Computed values

single gas-phase pair of neutral As and Rb atoms, Φ = V/VC, with VC the bare-nucleus Coulomb repulsion, lowest electronic state found by scalar-relativistic r²SCAN (remark: not checked against measurements) => screening function at an interatomic distance of 1.3 Å 0.00348, screening function at an interatomic distance of 1.4 Å 0.00253, screening function at an interatomic distance of 1.5 Å 0.00183, screening function at an interatomic distance of 1.6 Å 0.00132, screening function at an interatomic distance of 1.8 Å 0.000688, screening function at an interatomic distance of 2 Å 0.000359
zinc-blende AlAs (F-43m), iron interstitial, uncharged, 2 unpaired e⁻ by PBEsol (partly with r²SCAN force constants) + T-matrix and Boltzmann transport (remark: the same calculation in r2SCAN missed its lab check; leaves out scattering by the defect's spin or reorientation) => defect concentration for a 10% reduction in lattice thermal conductivity at 300 K 9.7e+18 cm⁻³, defect concentration for a 50% reduction in lattice thermal conductivity at 300 K 1.3e+20 cm⁻³
gaseous Si(allyl)F2, name: (allyl)difluorosilicon by ωB97M-V//ωB97X-D3(BJ) (remark: not checked against measurements) => AEA (anion rearranges) 1.66 eV
slab model of the monoclinic HfO2 (111) surface (P21/c, free-standing, 2 cation layers), bare slab, in-plane cell relaxed, areas from the unrelaxed cell by r²SCAN+rVV10 (remark: not checked against measurements; the film left that phase as it relaxed, and what it became depends on the search; the k-mesh can miss a band edge) => ionisation energy I (mean of top and bottom faces) 7.83 eV, electron affinity averaged over both surfaces 2.62 eV, theoretical energy band gap (counting any surface states) 5.21 eV
amorphous SiO2 film surface with an areal OH density of 4.1/nm², reaction O-H* + RuO4 → O-RuO3(OH)* at a full inhibitor layer of 1,2,4-triazole (bound by triazole + OH* → C2H2N3* + H2O; 3.4 per nm²), less one molecule per cell,, 1.45 nm² supercell by HSE06-D3(BJ)//r²SCAN+rVV10 (remark: not checked against measurements; one patch of a glass that a learned potential made; the slab has a lower form) => ETS − E(separated reactants) 0.99 eV, activation energy Ea referenced to the adsorbed state 1.54 eV, inhibitor-induced shift in transition-state energy (inhibited minus uninhibited surface, each at its best site) 0.19 eV
H_i in a-Ga-Zn-O (Ga:Zn = 2:1), H in a hydroxyl, charge state q = +1, hydroxyl O attached to Ga at 1.88 Å and to Zn at 2.02 Å, next O 1.97 Å from this H by r2SCAN (remark: a learned potential made the glass; this method's wavenumbers just missed their lab check) => harmonic wavenumber of the O–H stretching mode 3464 cm^-1, O-H bond length 0.980 Å, QTAIM charge of H 0.61 e
α-Al2O3 (R-3c), Hf on Al's site, charge 0, spin 1/2, about C3 symmetry, nucleus: O with 3 Al at 1.83 to 1.96 Å and 1 Hf at 2.03 Å, 2.03 Å from the atom with the most spin, mean of 3 alike by r²SCAN on HSE06 geometries => CQ(¹⁷O) 2.56 MHz, atomic spin population (Voronoi partitioning) 0.044 electrons
CH2OH* → CHOH* + H* on the Al-terminated θ-CuAl2(001) surface by optB88-vdW//rev-vdW-DF2 (remark: not checked against measurements) => reaction energy E_rxn, non-interacting separate adsorbates -0.02 eV
gas-phase dissociation MoCl4(NEt2) → MoCl4 + NEt2 by r²SCAN-D4//ωB97X-D3(BJ) (remark: not checked against measurements) => bond dissociation energy at 0 K 1.81 eV
Ag(111) with 3.5 F per nm² on its terrace, etch step *AgF + *F → AgF2(g) (the Ag is an adatom, and takes F from the terrace), 1.15 nm² cell by r²SCAN+rVV10 (remark: not checked against measurements) => ΔE_rxn before desorption of the products -0.11 eV, reaction energy with the product kept adsorbed in its lowest-energy geometry found -0.26 eV
magnesium- and zirconium-codoped wurtzite AlN, with 4.17% and 4.17% of cation sites occupied, respectively, fully relaxed, one Al44Mg2Zr2N48 SQS, lowest unconstrained polarization switching pathway found for 48 f.u. by HSE06 on r²SCAN+rVV10 geometries => theoretical energy band gap (at the transition state) 4.65 eV
surface decomposition of SiBrI* to SiI* + Br* on the Si termination of tetragonal-phase WSi2(112) by harmonic transition-state theory on RPBE//rev-vdW-DF2 => base-10 logarithm of the forward reaction rate constant in s⁻¹ at 200 °C 9.3, base-10 logarithm of the forward reaction rate constant in s⁻¹ at 300 °C 9.8, base-10 logarithm of the forward reaction rate constant in s⁻¹ at 400 °C 10.2, log10 of the reverse rate constant in s⁻¹ at 300 °C, per site at unit coverages 5.6
gas-phase dissociative ionization e⁻ + BH2Ph → BH2⁺ + Ph + 2 e⁻ by B2GP-PLYP-D3(BJ)//ωB97X-D3(BJ) (remark: not checked against measurements) => 0 K thermochemical limit for the reaction 13.33 eV
Nb2N (P-31m), ruthenium incorporated on the nitrogen sublattice, energetically preferred site among the inequivalent ones by RPBE on r²SCAN geometries (remark: not checked against measurements) => dissolution energy of Ru with bulk Ru and N2 as reference states 6.15 eV
β-Si3N4, hydrogen interstitial paired with the hydrogen interstitial, minimum-energy configuration at every charge state by HSE06 (remark: not checked against measurements) => change in defect formation energy at -1.5% volumetric strain under hydrostatic deformation, charge state 0 27 meV, change in defect formation energy at +1.5% volumetric strain under hydrostatic deformation, charge state 0 -26 meV, strain-induced shift in formation energy under -2% in-plane biaxial strain on (001), charge state q = 0 125 meV, strain-induced shift in formation energy under +2% in-plane biaxial strain on (001), charge state q = 0 -112 meV, ΔE_form (-1% strain, uniaxial stress ∥ [100], q = 0, most stable orientation) 20 meV, ΔE_form (+1% strain, uniaxial stress ∥ [100], q = 0, most stable orientation) -15 meV
polar Pca2₁ HfO2 containing Mg on 3.12% of cation sites together with compensating O-site vacancies on 1.56% of O sites, (001) epitaxial film, biaxial strain of -1%, alloy modelled by one Hf31MgO63 SQS, spatially uniform switching by oxygen transit through the metal planes, via Pbcm by PBEsol (remark: the same calculation in r2SCAN+rVV10 missed its lab check; real films switch at far lower fields) => Ec (intrinsic, max. path slope, forward) 19.6 MV/cm, ideal coercive field from the steepest point of the switching energy profile, backward 19.7 MV/cm
HfO2 in the polar orthorhombic Pca2_1 structure with Ce replacing 6.25% of the cations, the dopants filling adjacent (001) cation planes of the polar phase in turn, zero stress, Hf30Ce2O64 supercell, homogeneous polarization switching via the tetragonal phase by r²SCAN+rVV10 => mean anion displacement between the two polarization states, relative to the cations 0.559 Å, mean effective charge of an anion over its switching displacement -1.94 e
V_O filled by two H in low-density amorphous InGaZnO4 (mass density 5.53 g/cm³), Fermi level at Ec, μ referenced to ½E[O2] and ½E[H2] by HISS (remark: a learned potential made the glass; not checked against measurements) => σ(E_f) over sites, q = +2 0.47 eV, σ(E_f) over sites, q = 0 0.44 eV
an O vacancy in amorphous In-Ga-Zn oxide (In:Ga:Zn = 1:1:2), 162-atom sample no. 2 by r²SCAN + transition-state theory (remark: a learned potential made the glass; not checked against measurements) => Ea(D) of the defect (q = +2, 100–400 °C) 1.33 eV, log10 of the frequency factor D0 for diffusion in cm²/s, charge +2, 100–400 °C -1.1
Si-N cleavage reaction in the SiN_x wet etch by aqueous HCl (model cluster SiF3-NHSiH3), 3 more waters included explicitly, 1 mol dm⁻³ etchant with its components already associated, proceeds associatively by PBE0-D3(BJ)/SMD//B3LYP-D4 (remark: this method missed its lab check) => relative Gibbs energy of the post-reaction complex (25 °C, separated reactants as zero) -17.8 kJ mol⁻¹
rutile TiO2 supercell (8 formula units) containing 1 oxygen vacancy and 2 Al substituting for Ti, fully strained single-domain (110) epilayer on SnO2, lowest-energy configuration sampled, SG P1, axes as in ideal rutile, a ≤ b, at 0 K and constant strain by LDA (remark: the same calculation in r2SCAN+rVV10 missed its lab check; the cell is polar, so this may be a frozen ferroelectric's response; undoped rutile TiO2 comes out much too soft) => large-signal εr (E ⊥ film plane, ±1 MV/cm) 44.6, out-of-plane polarization change ΔP⊥ under a field of 1 MV/cm applied in the stiffer sense 3.63 μC/cm², energy density ∫E dP on charging to 1 MV/cm in the stiffer of the two out-of-plane directions 1.77 J/cm³
reaction MoCp2Cl2* + Al(CH3)3* → MoCp2Cl* + Al(CH3)3Cl* on Mo(110) by rev-vdW-DF2 (remark: this method puts whole depositions too far uphill; a pose with a barely broken bond is lower) => reaction energy E_rxn, non-interacting separate adsorbates -2.09 eV
iron diffusion along the Σ5 (310)[001] symmetric tilt grain boundary in fcc copper by r2SCAN (remark: this method missed its lab check) => Em of the Fe–vacancy complex on Cu sites, ∥ [001] 0.79 eV, Em of the Fe–vacancy complex on Cu sites, ∥ [1-30] 1.01 eV, Fe interstitial/interstitialcy migration energy, [001] direction 0.72 eV, Fe interstitial/interstitialcy migration energy, [1-30] direction 0.96 eV
wz-CoO(0001) with 5.7 bridging OH nm⁻², as a model of the native oxide on cobalt, bis(ethylcyclopentadienyl)ruthenium adsorbed on a full inhibitor layer of acetic acid (bound by AcOH + OH* → C2H3O2* + H2O; 5.7 per nm²), 10 Pa gas pressure, 1.40 nm² cell by transition-state theory on rev-vdW-DF2//r²SCAN+rVV10 (remark: not checked against measurements; this method nearly closes the oxide's gap; with estimated vibrations) => lg θeq for molecular adsorption at 250 °C, with no reactions considered -9.9